DFT results

Crystal & Symmetry & Case & Theory & Remark & Result \\
\hline
chalcopyrite AgGaSe2 & I-42d & +1.6% uniaxial strain along [110] & DFT-PBEsol & - & energy relative to the unstrained structure 1.084 meV atom⁻¹; uniaxial stress (+ tensile, − compressive) 0.892 GPa \\
Ge$_5$Si & I$\bar{4}$m2 & -0.8% isotropic strain within the (001) plane & Tersoff (force field) & - & energy relative to the unstrained structure 1.404 meV atom⁻¹; ⟨σ$_∥$⟩ (tension positive) -1.271 GPa \\
3R-WS$_2$ & - & +1.2% [1$\bar{1}$00] uniaxial strain & rev-vdW-DF2 & - & energy relative to the unstrained structure 1.718 meV atom⁻¹; uniaxial stress (+ tensile, − compressive) 2.651 GPa \\
WO$_3$ & P$\bar{4}$2$_1$m & -1.5% isotropic strain within the (100) plane & TM & doubtful: the cells may differ in a second way, such as a distortion that only some of them made, so their differences needn't come from the stated change & energy relative to the unstrained structure -3.412 meV atom⁻¹ \\
CaNi$_4$O$_8$ & R$\bar{3}$m & -1.5% [0001] uniaxial strain & PET-OMat-S (machine-learned potential) & - & energy relative to the unstrained structure 0.957 meV atom⁻¹; uniaxial stress (+ tensile, − compressive) -1.722 GPa \\
HfZrS$_2$Te$_2$ & Cm & under biaxial strain of +2% in the (100) plane, other dimensions fixed & rVV10 & - & energy relative to the unstrained structure 7.017 meV atom⁻¹; ⟨σ$_∥$⟩ (tension positive) 1.988 GPa \\
Ta$_5$Rh & P4/mmm & -2% isotropic strain within the (001) plane & r2SCAN+SOC & doubtful & energy relative to the unstrained structure 13.43 meV atom⁻¹ \\
delafossite LaCuO$_2$ & R$\bar{3}$m & +2.4% isotropic strain within the (0001) plane & DFT-PBEsol & - & energy relative to the unstrained structure 10.62 meV atom⁻¹; ⟨σ$_∥$⟩ (tension positive) 3.913 GPa \\
CuS & P6$_3$mc & -2.4% isotropic strain within the (0001) plane & PET-OMat-S (machine-learned potential) & - & energy relative to the unstrained structure 6.401 meV atom⁻¹; ⟨σ$_∥$⟩ (tension positive) -2.324 GPa \\
GaSb & - & -1.2% isotropic strain within the (111) plane & r2SCAN+rVV10 & - & energy relative to the unstrained structure 3.092 meV atom⁻¹; ⟨σ$_∥$⟩ (tension positive) -1.532 GPa \\
In5N2PAs2 & R3m & +0.8% biaxial strain in the (0001) plane & PET-OMAD-S (machine-learned potential) & - & energy relative to the unstrained structure 1.147 meV atom⁻¹; ⟨σ$_∥$⟩ (tension positive) 1.025 GPa \\
MnFe2Si & Fm-3m & +3.6% shear strain between [110] and [001] & MACE-MPA-0 (machine-learned potential) & - & energy relative to the unstrained structure 6.625 meV atom⁻¹; τ$_{shear}$ 5.440 GPa \\
In$_5$AlP$_4$As$_2$ & P3m1 & +1.6% isotropic strain within the (0001) plane & PET-MAD-S 1.6 (machine-learned potential) & - & energy relative to the unstrained structure 5.546 meV atom⁻¹; ⟨σ$_∥$⟩ (tension positive) 2.116 GPa \\
Li$_2$ThSnSe$_4$ & P2/m & under biaxial strain of -3% in the (001) plane, other dimensions fixed & DFT-PBEsol & - & energy relative to the unstrained structure 13.34 meV atom⁻¹; ⟨σ$_∥$⟩ (tension positive) -3.177 GPa \\
WInO4 & P21/c & -3.6% uniaxial strain along [100], other dimensions held & SevenNet-0 (machine-learned potential) & - & energy relative to the unstrained structure 11.51 meV atom⁻¹; uniaxial stress (+ tensile, − compressive) -8.220 GPa \\
HfZrPtSe$_6$ & P3m1 & strained +3.38% in shear between [11$\bar{2}$0] and [1$\bar{1}$00] & optB88-vdW & - & energy relative to the unstrained structure 4.031 meV atom⁻¹; τ$_{shear}$ 1.550 GPa \\
Li$_4$NCl & R$\bar{3}$m & +1% isotropic strain within the (0001) plane & rev-vdW-DF2 & - & energy relative to the unstrained structure 0.823 meV atom⁻¹; ⟨σ$_∥$⟩ (tension positive) 1.005 GPa \\
rutile TiO$_2$ & P4$_2$/mnm & strained +3.6% in shear between [110] and [001] & PET-MAD-S 1.6+D3(BJ) (machine-learned potential) & - & energy relative to the unstrained structure 5.054 meV atom⁻¹; τ$_{shear}$ 4.398 GPa \\
Sc$_3$FeO & Pm$\bar{3}$m & -1% isotropic strain within the (111) plane & PET-OMat-S (machine-learned potential) & - & energy relative to the unstrained structure 2.338 meV atom⁻¹; ⟨σ$_∥$⟩ (tension positive) -2.176 GPa \\
ZnCu$_{2}$GeS$_{3}$Te & Cm & shear strain of +3% between the [001] and [010] directions & DFT-PBEsol & - & energy relative to the unstrained structure 2.042 meV atom⁻¹; τ$_{shear}$ 1.091 GPa \\
SrPb3S4 & R-3m & +1% uniaxial strain along [1-100] & mBEEF & - & energy relative to the unstrained structure 0.525 meV atom⁻¹; uniaxial stress (+ tensile, − compressive) 0.692 GPa \\
Mg$_2$ZnAs$_2$ & P3m1 & -1.5% isotropic strain within the (0001) plane & DFT-PBEsol & - & energy relative to the unstrained structure 4.220 meV atom⁻¹; ⟨σ$_∥$⟩ (tension positive) -2.275 GPa \\
Si-III & - & +2.4% [111] uniaxial strain & DFT (r2SCAN) & - & energy relative to the unstrained structure 5.703 meV atom⁻¹; uniaxial stress (+ tensile, − compressive) 4.179 GPa \\
TiSi4TaC6 & P3m1 & +1.2% biaxial strain in the (10-10) plane & N12 & - & energy relative to the unstrained structure 4.379 meV atom⁻¹; ⟨σ$_∥$⟩ (tension positive) 5.382 GPa \\